{"formula": "fluorine-on-oxygen substitutional defect in amorphous indium-gallium-zinc oxide (In:Ga:Zn molar ratio of 10:1:1)", "case": "at an O site originally bonded to In at 2.09 Å, In at 2.15 Å, In at 2.26 Å, In at 2.42 Å, Fermi level at the conduction band minimum, against ½F2 and ½O2", "xc": "DFT-r2SCAN", "remark": "a learned potential made the glass; not checked against measurements; one site in one model", "formation energy at charge +1 [eV]": -1.57}
{"formula": "near-interfacial V_O in an amorphous HfO2/In2O3 bilayer, both layers amorphous", "case": "1.3 Å into the amorphous In2O3 from interface 1, at a site bonded to 1 Hf + 3 In, Fermi level at the VBM of amorphous In2O3, against O2 molecules", "xc": "DFT-HSE06", "remark": "one site in one model; a nearby site is lower; a lower state of another sort isn't counted; a lower structure may be missing; not checked against measurements", "formation energy of the defect with charge q = +2 [eV]": -2.66}
{"formula": "MeCp-precovered Ir(111) (1.9 ligands/nm²) with adsorbed COOH", "case": "1.61 nm² cell", "xc": "r²SCAN+rVV10//rev-vdW-DF2", "remark": "the same calculation in rev-vdW-DF2 missed its lab check on clean surfaces", "formation energy (gas-phase references: H2O, CH4, H2) [eV]": 0.99}
{"formula": "CH3C(CH2)CH2(ads) on Al3Sc(111) with Al/Sc termination", "xc": "rev-vdW-DF2", "remark": "this method missed its lab check", "E_f (vs. CH4(g), H2(g)) [eV]": 2.91}
{"formula": "nitrogen-on-oxygen substitutional defect in amorphous indium-gallium-zinc oxide (In:Ga:Zn molar ratio of 1:2:1)", "case": "at an O site originally bonded to Ga at 1.84 Å, Zn at 1.88 Å, Ga at 1.88 Å, Fermi level at the conduction band minimum, against ½N2 and ½O2", "xc": "DFT-r2SCAN", "remark": "a learned potential made the glass; not checked against measurements, and a related check on crystals missed; one site in one model; may include the glass's own relaxation", "formation energy at charge +1 [eV]": 4.42, "formation energy at charge -1 [eV]": 3.69}
{"formula": "SiBrI on the Si-terminated (110) surface of Mo5Si3", "xc": "RPBE//rev-vdW-DF2", "remark": "the same calculation in rev-vdW-DF2 missed its lab check", "reaction energy of formation from gaseous HBr, SiH4, HI and H2 [eV]": -1.90}
{"formula": "ZnCl on the (111) surface of rhodium", "xc": "rev-vdW-DF2", "remark": "this method missed its lab check", "ΔE_f (vs. Zn(s), HCl(g), H2(g)) [eV]": -1.68}
{"formula": "cyclo[CCHCH2CHCHCHCHCH] surface species on copper (111)", "xc": "RPBE//rev-vdW-DF2", "remark": "the same calculation in rev-vdW-DF2 missed its lab check", "E_f (vs. CH4(g), H2(g)) [eV]": 12.58}
{"formula": "Cp adsorbed on Si-terminated CoSi2(111) precovered with 16.1 Si per nm²", "case": "1.12 nm² cell", "xc": "RPBE//rev-vdW-DF2", "remark": "the same calculation in rev-vdW-DF2 missed its lab check on clean surfaces", "E_f (vs. CH4(g), H2(g)) [eV]": 6.60, "adsorption energy relative to that on the clean surface (positive = destabilized) [eV]": -0.36}
{"formula": "SiHF on the (321) surface of molybdenum", "xc": "optB88-vdW//rev-vdW-DF2", "remark": "the same calculation in rev-vdW-DF2 missed its lab check", "formation energy (gas-phase references: HF, SiH4, H2) [eV]": -3.17}
{"formula": "CH2CC adsorbed on Si-terminated NiSi2(111)", "xc": "rev-vdW-DF2", "remark": "this method missed its lab check", "E_f (vs. CH4(g), H2(g)) [eV]": 4.63}
{"formula": "In on Al's site near the interface of amorphous Al2O3 on amorphous InGaZnO4", "case": "5.1 Å into the amorphous Al2O3 from interface 1, at a site bonded to 5 O, Fermi level at the VBM of amorphous InGaZnO4, against tetragonal In and fcc Al", "xc": "DFT-HSE06", "remark": "one site in one model; a hybrid's energy for a metal is a doubtful reference; not checked against measurements", "formation energy of the defect with charge q = 0 [eV]": 4.92}
{"formula": "interstitial H near the interface of Al2O3 on As-terminated In0.5Ga0.5As(001)", "case": "1.6 Å into the In0.5Ga0.5As from interface 2, the lower As-terminated (001) face of In0.5Ga0.5As against Al2O3, bonded to 1 As at charge +1, bonded to 1 As at charge -1, Fermi level at the VBM of In0.5Ga0.5As, against H2 molecules", "xc": "DFT-HSE06", "remark": "one site in one model; not converged with the cell's size; not checked against measurements", "formation energy of the defect with charge q = -1 [eV]": 0.91}
{"formula": "RhCl2(ads) on RhAl(110) with Al/Rh termination", "xc": "RPBE//rev-vdW-DF2", "remark": "the same calculation in rev-vdW-DF2 missed its lab check", "ΔE_f (vs. Rh(s), HCl(g), H2(g)) [eV]": -0.96}
{"formula": "Ti(N(CH3)2)2Cp adsorbed on Si-terminated C54-TiSi2(111)", "xc": "rev-vdW-DF2", "remark": "this method missed its lab check", "formation energy referenced to solid Ti and gas-phase CH4, NH3 and H2 [eV]": 6.15}
{"formula": "self-trapped hole center in the peroxide configuration (q = +2) in a-InGaZnO4 (quench rate 270 K ps⁻¹)", "case": "on atoms within a few Å of an O site at the top of the valence band, originally bonded to Zn at 1.95 Å, In at 2.10 Å, Ga at 2.12 Å, Ga at 2.13 Å, Fermi level at the conduction band minimum, against the perfect film", "xc": "DD-PBE0", "remark": "a learned potential made the glass; not checked against measurements, and a related check on crystals missed; one site in one model; includes a lasting rearrangement of the glass", "formation energy at charge +2 [eV]": 4.24}